Simulation summary

crystal  space group  functional  remark  heat of formation [eV atom⁻¹]
Y2LaNi  No. 99  vdW-DF-cx  -  -0.07
Zr4ZnSnC2  P-6m2  r²SCAN  -  -0.77
NiSnIn  No. 74  LDA  doubtful: it includes the strain energy of another functional's geometry  0.03
Hf2Zr8CuAu  No. 139  SevenNet-0 (machine-learned potential)  -  -0.10
IrNi2GaB  No. 123  PET-OMat-S (machine-learned potential)  -  -0.20
Mg3Zn2S5  No. 119  LDA  doubtful: it includes the strain energy of another functional's geometry  -1.25
CoNi3V2Si6  No. 42  AM05  -  -0.47
CsLi2F3  No. 139  r2SCAN-L  -  -2.90